First-principles data

Within HSE06@PBE, a neutral Mo-on-S antisite defect (Mo_S) in a sheet of MoS2 (36-atom cell) is found to have a calculated gap between filled and empty levels of 1.456 eV, a net spin moment of the cell of 2 μB and a largest spin moment on one atom of 1.656 μB. Within DFT (LDA), an As dopant on a Se site (As_Se) (site 1 of 3) in HfZrSSe3 (P3m1, trigonal) (1 in 12) is found to have a calculated gap between filled and empty levels of 0.000 eV. A neutral P vacancy (V_P) in cubic InP (F-43m, cubic) (32-atom cell) was studied in DFT-HSE06, where its calculated gap between filled and empty levels equals 0.000 eV. Within PBE+D3(BJ), a Sb dopant on a Sn site (Sb_Sn) in Cu2HgSnS4 (I-42m, tetragonal) (1 in 4) is found to have a calculated gap between filled and empty levels of 0.000 eV.